transition-state theory on optB88-vdW//r2SCAN+rVV10 run on OH-terminated amorphous SiO2 (4.1 OH nm⁻²), Mo(CO)6 adsorbed on a full inhibitor layer of HCOOH (bound by HCOOH + OH* → CHO2* + H2O; 4.1 per nm²), less one molecule per cell,, in-plane cell area 1.45 nm² (remark: not checked against measurements; one patch of a glass that a learned potential made; the slab has a lower form; with estimated vibrations) finished: molecular desorption activation energy from the local Arrhenius slope at 250 °C = 0.93 eV, log10 of the first-order rate constant for molecular desorption in s⁻¹ at 150 °C = 5.3, log10 of the first-order rate constant for molecular desorption in s⁻¹ at 250 °C = 7.5, log10 of the first-order rate constant for molecular desorption in s⁻¹ at 350 °C = 8.9